First-principles data

crystal	space group	case	theory	remark	result	observed
SnTi3Y4O14	R-3m	[1-100]–[11-20] shear strain: +3%	DFT-PBEsol	doubtful	hole eff. mass (directional harmonic avg.) 0.790 m_0	-
4H-silicon carbide	P63mc	-1% isotropic strain within the (0001) plane	GW (G0W0 from PBE)	-	theoretical minimum vertical band gap 4.257 eV	unstrained SiC (3C, F-43m): smallest direct gap = 6.0 eV (298 K)
fcc nickel	-	-	DFT-PBEsol	-	a-axis length 3.463 Å; density 9.383 g/cm^3; mean nearest-neighbor separation 2.449 Å	a = 3.524 Å (fcc), density = 8.91 g/cm³ (fcc, 298 K)
Na5NiSO2	P4/mmm	-2% biaxial strain in the (100) plane	DFT-PBE	-	total magnetic moment per atom 0.1 μB/atom	-
RuAlLa2O6	P4/mmm	-	PET-MAD-S 1.6 (machine-learned potential)	-	average volume per atom 12 Å3/atom	-
ordered Sr0.5Ca0.5RuO3	Imm2	-	DFT-r2SCAN	-	a-axis length 5.497 Å; unit-cell parameter b 7.739 Å; length of lattice vector c 5.575 Å; density 5.963 g/cm^3; mean nearest-neighbor separation 2.064 Å	-
B2 RhAl	Pm-3m	at the lattice parameters of FeRh	MACE-MPA-0 (machine-learned potential)	-	aggregate compressional wave velocity V_P 6.326 km/s; aggregate shear-wave velocity V_S 3.506 km/s; Θ_D (elastic) 485.7 K	-
VLaO2S	P4/mmm	-	DFT-PBE	not the ground state	average volume per atom 15 Å3/atom	-